Formula; Symmetry; System; Functional; Remark; Result
intermetallic CoRuAl; P3m1; fixed CoAgAl cell; PET-OMat-S (machine-learned potential); -; "G_H 51.81 GPa; Hill Young's modulus E_H 132.2 GPa; elastic stiffness c11 182.4 GPa; elastic stiffness c12 84.53 GPa; elastic stiffness c13 44.99 GPa; elastic stiffness c33 177.7 GPa"
intermetallic FeRh4CuGa2; P4/mmm; -; PET-OMat-S (machine-learned potential); -; "G_H 75.31 GPa; Hill Young's modulus E_H 199.5 GPa; elastic stiffness c11 310.9 GPa; elastic stiffness c12 100.7 GPa; elastic stiffness c13 157.5 GPa; elastic stiffness c33 251.2 GPa"
Y2Pt5Si2 (yttrium platinum silicide); P4/mmm; -; PBEsol; -; "G_H 64.78 GPa; Hill Young's modulus E_H 173.1 GPa; elastic stiffness c11 238.2 GPa; elastic stiffness c12 119.3 GPa; elastic stiffness c13 151.4 GPa; elastic stiffness c33 275.3 GPa"
HgMg3S4; R3m; -; r²SCAN; -; "G_H 19.07 GPa; Hill Young's modulus E_H 51.75 GPa; elastic stiffness c11 91.87 GPa; elastic stiffness c12 47.37 GPa; elastic stiffness c13 40.89 GPa"
Mg3La3Pt2Ag; P-62m; -; PET-OMat-S (machine-learned potential); -; "G_H 20.86 GPa; Hill Young's modulus E_H 55.94 GPa; elastic stiffness c11 80.26 GPa; elastic stiffness c12 40.59 GPa; elastic stiffness c13 51.17 GPa; elastic stiffness c33 82.21 GPa"
Ga5P2AsSb2; R3m; -; PET-MAD-S 1.6 (machine-learned potential); -; "G_H 37.86 GPa; Hill Young's modulus E_H 94.22 GPa; elastic stiffness c11 115.5 GPa; elastic stiffness c12 34.96 GPa; elastic stiffness c13 29.96 GPa; elastic stiffness c33 132.2 GPa"
Cu6Fe2GeS8; P-4m2; -; MACE-MPA-0 (machine-learned potential); not the ground state; "G_H 32.64 GPa; Hill Young's modulus E_H 84.65 GPa; elastic stiffness c11 121.1 GPa; elastic stiffness c12 36.66 GPa; elastic stiffness c13 54.44 GPa; elastic stiffness c33 92.14 GPa"
Lu2GaSi2 (lutetium gallium silicide); Immm; -; PET-OMat-S (machine-learned potential); -; "G_H 55.78 GPa; Hill Young's modulus E_H 138.7 GPa; ν (Hill average) 0.243; longitudinal sound speed in the polycrystalline material 4.480 km/s; transverse elastic wave velocity in the polycrystal 2.611 km/s; Debye temperature Θ_D from the average sound velocity 321.4 K"
intermetallic CoIn4; Im-3m; -; PET-OMat-S (machine-learned potential); -; "G_H 25.36 GPa; Hill Young's modulus E_H 66.75 GPa; elastic stiffness c11 109.8 GPa; elastic stiffness c12 35.82 GPa; elastic stiffness c44 19.61 GPa; ν (Hill average) 0.316"
BaCo2Ge (barium cobalt germanide); P63/mmc; -; SevenNet-l3i5 (machine-learned potential); -; "G_H 31.62 GPa; Hill Young's modulus E_H 83.98 GPa; elastic stiffness c11 213.6 GPa; elastic stiffness c12 89.43 GPa; elastic stiffness c13 34.53 GPa; elastic stiffness c33 86.27 GPa"
Hf4ZrS9Se; P3m1; -; SevenNet-l3i5+D3(BJ) (machine-learned potential); -; "G_H 27.71 GPa; Hill Young's modulus E_H 68.79 GPa; elastic stiffness c11 130.5 GPa; elastic stiffness c12 33.51 GPa; elastic stiffness c13 15.34 GPa; elastic stiffness c33 53.20 GPa"
carbon disulfide (CS2); P42/mnm; under 1.5 GPa pressure; PET-MAD-S 1.6+D3(BJ) (machine-learned potential); -; "G_H 6.13 GPa; Hill Young's modulus E_H 16.13 GPa; elastic stiffness c11 17.26 GPa; elastic stiffness c12 11.92 GPa; elastic stiffness c13 13.25 GPa; elastic stiffness c33 22.10 GPa"
Zn2Ga2N2SO; Pm; -; SevenNet-l3i5 (machine-learned potential); -; "G_H 47.65 GPa; Hill Young's modulus E_H 126.0 GPa; ν (Hill average) 0.323; longitudinal sound speed in the polycrystalline material 5.918 km/s; transverse elastic wave velocity in the polycrystal 3.028 km/s; Debye temperature Θ_D from the average sound velocity 420.7 K"
Ta3Mn2Pd; P4/mmm; -; MACE-MPA-0 (machine-learned potential); -; "G_H 72.91 GPa; Hill Young's modulus E_H 195.7 GPa; elastic stiffness c11 334.1 GPa; elastic stiffness c12 133.8 GPa; elastic stiffness c13 153.7 GPa; elastic stiffness c33 308.5 GPa"
C6F6; P21/c; -; rVV10; -; "G_H 4.71 GPa; Hill Young's modulus E_H 12.49 GPa; ν (Hill average) 0.325"
La3Ru2Si3 (lanthanum ruthenium silicide); C2/m; -; PET-OMat-S (machine-learned potential); -; "G_H 29.02 GPa; Hill Young's modulus E_H 75.62 GPa; ν (Hill average) 0.303; longitudinal sound speed in the polycrystalline material 4.039 km/s; transverse elastic wave velocity in the polycrystal 2.147 km/s; Debye temperature Θ_D from the average sound velocity 250.5 K"